First-principles data

## monoclinic C₅H₈ClN₃ (No. 12)
r2SCAN+rVV10 and r2SCAN results
position of the strongest infrared absorption band: 2974 1/cm
IIR of the strongest band: 2650 km/mol
sum of IR intensities: 9066 km/mol
largest ωLO among the polar modes: 3592 1/cm

## SrRuF6 (P-1)
r2SCAN and HSE06 results
position of the strongest infrared absorption band: 589 1/cm
IIR of the strongest band: 592 km/mol
sum of IR intensities: 2175 km/mol
largest ωLO among the polar modes: 684 1/cm

## xenotime-type ScPO₄
r²SCAN results
position of the strongest infrared absorption band: 987 1/cm
IIR of the strongest band: 2286 km/mol
sum of IR intensities: 5813 km/mol
largest ωLO among the polar modes: 1203 1/cm

## rhombohedral BiMg₂FeO₆ (No. 146)
r2SCAN+U and HSE06 results
position of the strongest infrared absorption band: 447 1/cm
IIR of the strongest band: 2323 km/mol
sum of IR intensities: 7914 km/mol
largest ωLO among the polar modes: 667 1/cm

## SnTa2O6 (C2/c)
r²SCAN results
position of the strongest infrared absorption band: 511 1/cm
IIR of the strongest band: 2325 km/mol
sum of IR intensities: 15302 km/mol
largest ωLO among the polar modes: 922 1/cm

## rhombohedral TiV(PO₄)₃ (No. 161)
r²SCAN results
position of the strongest infrared absorption band: 868 1/cm
IIR of the strongest band: 7137 km/mol
sum of IR intensities: 37454 km/mol
largest ωLO among the polar modes: 1266 1/cm

## monoclinic Sr₂CdUO₆ (No. 14)
r²SCAN results
position of the strongest infrared absorption band: 514 1/cm
IIR of the strongest band: 1510 km/mol
sum of IR intensities: 7644 km/mol
largest ωLO among the polar modes: 662 1/cm

## Na4Al3Ge3O12Cl (P-43n)
r²SCAN results
position of the strongest infrared absorption band: 845 1/cm
IIR of the strongest band: 6530 km/mol
sum of IR intensities: 11003 km/mol
largest ωLO among the polar modes: 930 1/cm

## yavapaiite-type BaZr(PO₄)₂
r²SCAN results
position of the strongest infrared absorption band: 948 1/cm
IIR of the strongest band: 3008 km/mol
sum of IR intensities: 11642 km/mol
largest ωLO among the polar modes: 1191 1/cm

## Cu2InAlTe4 (I-4)
r2SCAN+rVV10 and r2SCAN results
position of the strongest infrared absorption band: 304 1/cm
IIR of the strongest band: 500 km/mol
sum of IR intensities: 1148 km/mol
largest ωLO among the polar modes: 313 1/cm

## monoclinic SrBeF₄ (No. 14)
r²SCAN results
position of the strongest infrared absorption band: 788 1/cm
IIR of the strongest band: 466 km/mol
sum of IR intensities: 1963 km/mol
largest ωLO among the polar modes: 956 1/cm

## cubic NaAlSiO₄ (No. 198)
r²SCAN results
position of the strongest infrared absorption band: 973 1/cm
IIR of the strongest band: 1351 km/mol
sum of IR intensities: 4278 km/mol
largest ωLO among the polar modes: 1163 1/cm

## LaCoF5 (C2/c)
r2SCAN+U and HSE06 results
position of the strongest infrared absorption band: 443 1/cm
IIR of the strongest band: 700 km/mol
sum of IR intensities: 2059 km/mol
largest ωLO among the polar modes: 591 1/cm

## CaF2 (P42/mnm)
r²SCAN results
position of the strongest infrared absorption band: 354 1/cm
IIR of the strongest band: 405 km/mol
sum of IR intensities: 827 km/mol
largest ωLO among the polar modes: 504 1/cm
observed: CaF2 (fluorite, Fm-3m): zone-centre LO phonon 472 cm⁻¹ (80 K)

## trigonal Sr₃Ga₃Ge₂SbO₁₄ (No. 150)
r²SCAN results
position of the strongest infrared absorption band: 639 1/cm
IIR of the strongest band: 1864 km/mol
sum of IR intensities: 12987 km/mol
largest ωLO among the polar modes: 831 1/cm

## Ba(O2)F3 (P-1)
r2SCAN+rVV10 and HSE06 results
position of the strongest infrared absorption band: 463 1/cm
IIR of the strongest band: 257 km/mol
sum of IR intensities: 1588 km/mol
largest ωLO among the polar modes: 1672 1/cm

## orthorhombic Cd₂ZnSe₂S (No. 36)
r2SCAN+rVV10 and r2SCAN results
position of the strongest infrared absorption band: 171 1/cm
IIR of the strongest band: 208 km/mol
sum of IR intensities: 1239 km/mol
largest ωLO among the polar modes: 322 1/cm

## orthorhombic FeAlTiO₅ (No. 36)
r2SCAN+U and HSE06 results
position of the strongest infrared absorption band: 493 1/cm
IIR of the strongest band: 2761 km/mol
sum of IR intensities: 9239 km/mol
largest ωLO among the polar modes: 894 1/cm

## tetragonal Cu₂CrS₄ (No. 111)
r2SCAN+rVV10 and r2SCAN results
position of the strongest infrared absorption band: 481 1/cm
IIR of the strongest band: 431 km/mol
sum of IR intensities: 681 km/mol
largest ωLO among the polar modes: 491 1/cm

## La2CoTi3O10 (I-4m2)
r2SCAN+U and HSE06 results
position of the strongest infrared absorption band: 236 1/cm
IIR of the strongest band: 5829 km/mol
sum of IR intensities: 24946 km/mol
largest ωLO among the polar modes: 841 1/cm

## tetragonal CaScMo₂O₈ (No. 82)
r2SCAN+U and HSE06 results
position of the strongest infrared absorption band: 677 1/cm
IIR of the strongest band: 3629 km/mol
sum of IR intensities: 12985 km/mol
largest ωLO among the polar modes: 887 1/cm

## beta-Na₂U₂O₇
r²SCAN results
position of the strongest infrared absorption band: 419 1/cm
IIR of the strongest band: 1482 km/mol
sum of IR intensities: 8892 km/mol
largest ωLO among the polar modes: 886 1/cm

## Pb6LaO7Cl (C2/m)
r2SCAN+rVV10 and r2SCAN results
position of the strongest infrared absorption band: 239 1/cm
IIR of the strongest band: 2106 km/mol
sum of IR intensities: 11740 km/mol
largest ωLO among the polar modes: 564 1/cm

## orthorhombic HgZnTe₂ (No. 26)
r2SCAN+rVV10 and r2SCAN results
position of the strongest infrared absorption band: 180 1/cm
IIR of the strongest band: 89.6 km/mol
sum of IR intensities: 539 km/mol
largest ωLO among the polar modes: 192 1/cm

## chalcopyrite CuAlSe₂
r²SCAN results
position of the strongest infrared absorption band: 359 1/cm
IIR of the strongest band: 403 km/mol
sum of IR intensities: 966 km/mol
largest ωLO among the polar modes: 388 1/cm

## Ba5P4 (Cmce)
r2SCAN+rVV10 and r2SCAN results
position of the strongest infrared absorption band: 159 1/cm
IIR of the strongest band: 1299 km/mol
sum of IR intensities: 4407 km/mol
largest ωLO among the polar modes: 250 1/cm

## triclinic SrBi₆V₄O₂₀ (No. 2)
r²SCAN results
position of the strongest infrared absorption band: 770 1/cm
IIR of the strongest band: 5302 km/mol
sum of IR intensities: 35555 km/mol
largest ωLO among the polar modes: 918 1/cm

## triclinic Na₂CoSi₄O₁₀ (No. 2)
r2SCAN+U and HSE06 results
position of the strongest infrared absorption band: 955 1/cm
IIR of the strongest band: 1581 km/mol
sum of IR intensities: 10762 km/mol
largest ωLO among the polar modes: 1186 1/cm

## orthorhombic Sr₄FeRuO₈ (No. 65)
r2SCAN+U and HSE06 results
position of the strongest infrared absorption band: 357 1/cm
IIR of the strongest band: 2361 km/mol
sum of IR intensities: 15673 km/mol
largest ωLO among the polar modes: 756 1/cm

## monoclinic Y₂Si₂O₇ (No. 11)
r²SCAN results
position of the strongest infrared absorption band: 954 1/cm
IIR of the strongest band: 1488 km/mol
sum of IR intensities: 8657 km/mol
largest ωLO among the polar modes: 1114 1/cm

## trigonal GaSiTe₃ (No. 162)
r2SCAN+rVV10 and r2SCAN results
position of the strongest infrared absorption band: 362 1/cm
IIR of the strongest band: 403 km/mol
sum of IR intensities: 1232 km/mol
largest ωLO among the polar modes: 368 1/cm

## Ca2BN2Cl (Pnma)
r²SCAN results
position of the strongest infrared absorption band: 1716 1/cm
IIR of the strongest band: 1965 km/mol
sum of IR intensities: 4405 km/mol
largest ωLO among the polar modes: 1791 1/cm